formula & symmetry & system & theory & remark & surface energy γ [J m-2] \\
\hline
(11$\bar{2}$0) InAgTe$_2$ surface & No. 166 & d$_{slab}$ = 4.2 Å & r2SCAN & doubtful: it includes the strain energy of another functional's geometry & 0.15 \\
(101) Cu$_2$GeSe$_4$ surface & No. 121 & d$_{slab}$ = 9.5 Å & PBE & doubtful: it includes the strain energy of another functional's geometry & 0.30 \\
(11$\bar{2}$0) ordered Na$_{0.75}$Li$_{0.25}$S surface & No. 187 & d$_{slab}$ = 4.3 Å & LDA & doubtful: it includes the strain energy of another functional's geometry & 0.45 \\
(010) ordered NiSi$_{0.5}$Ge$_{0.5}$ surface & No. 26 & d$_{slab}$ = 11.3 Å & PBE & - & 1.93 \\